a free-standing (111) film of 5 cation layers cut from cubic P-43m ZrO2, bare, held to its symmetry by r2SCAN+rVV10 (remark: not checked against measurements; keeps its phase only while its symmetry is held; the k-mesh can miss a band edge) => electron affinity from the bulk band edge for the surface with the higher vacuum level 3.03 eV, electron affinity E_vac − E_C (bulk E_C, lower of the two faces' vacuum levels) 2.96 eV
a free-standing (101) film of 4 cation layers cut from polar orthorhombic (Pca21) Hf0.5Zr0.5O2, polar axis c, Hf and Zr in alternate planes, with 3 H2O taken up on each face and 1 × (H⁺ taken off on the positive face and H⁺ added on the negative face) per 37 Å² cell by HSE06 on r2SCAN+rVV10 geometries (remark: not checked against measurements; sensitive to the arrangement of H; the k-mesh can miss a band edge) => EA (bulk band edge, positive polar face) 1.96 eV, electron affinity χ of the negatively poled surface, referenced to the bulk conduction band minimum 0.72 eV
slab model of the monoclinic HfO2 (-111) surface (P21/c, free-standing, 3 cation layers), clean surface by r2SCAN+rVV10 (remark: not checked against measurements; the k-mesh can miss a band edge) => electron affinity (EA) based on the bulk conduction band edge, averaged over the top and bottom surfaces 2.71 eV